crystal; space group; functional; result
C26H42N4; P-1; HSE; theoretical energy gap 3.94 eV
Rb2MnU2Se6; C2/m; r2SCAN+rVV10; net magnetization 0.82 Bohr magnetons per atom